Calculated properties

At the AM05 level, cubic Mo2Co (space group #225) (at p = 3 GPa) shows a density of states within about 0.2 eV of the Fermi level of 1.253 states/eV per atom.
At the PBE level, hexagonal Nb4TiC2N3 (space group #187) shows a density of states within about 0.2 eV of the Fermi level of 0.514 states/eV per atom, a spin polarisation near the Fermi level of 12.44 % and a largest spin moment on one atom of 0.178 μB.
According to r²SCAN, trigonal CoCuAl (space group #156) has a density of states within about 0.2 eV of the Fermi level of 0.397 states/eV per atom, a mean Fermi velocity of 4.770 10⁵ m/s, a spin polarisation near the Fermi level of -8.78 % and a largest spin moment on one atom of 1.480 μB.
According to PBEsol, monoclinic Ni2Cu3 (space group #12) (uniaxial strain ε = -3% along [100]) (remark: doubtful: the average over energy may be far from the value at the Fermi level itself, and can even change the other way) has a density of states within about 0.2 eV of the Fermi level of 0.798 states/eV per atom.